Within r2SCAN+SOC, Au4Al(110) surface in I4/m, #87 (film thickness 10.2 Å) (remark: doubtful: it includes the strain energy of another functional's geometry) is found to have a surface energy γ of 0.72 J/m^2.
In4PAsSb2 in Amm2 was studied in r²SCAN, where its E_f equals -0.27 eV atom⁻¹.
Zr6PdIn(100) surface in I4/mmm, #139 (film thickness 11.0 Å) was studied in HSE12s, where its vacuum work function equals 3.78 eV.
A neutral missing tungsten atom (next to 4 Pd, 6 Pt and 2 W) in W2Pt3Pd in Pmm2, #25 (36-atom supercell, referenced to the pure elements) was studied in HSE06 (remark: doubtful: it includes the strain energy of another functional's geometry), where its E_form equals 2.23 eV.